Q: What does PBE0-D3(BJ)//ωB97X-D3(BJ) give for the gas-phase reaction e + Fe(NO)$_{2}$ → NO⁺ + Fe(NO) + 2e (remark: not checked against measurements; a ground state's spin is unsure)?
A: The thermochemical threshold energy at 0 K is 12.02 eV.

Task: estimate the B2GP-PLYP-D3(BJ)//ωB97X-D3(BJ) result for the gas-phase dissociative electron attachment e⁻ + SnCpCl3 → SnCl3⁻ + Cp (remark: not checked against measurements).
Answer: thermochemical threshold energy at 0 K -1.80 eV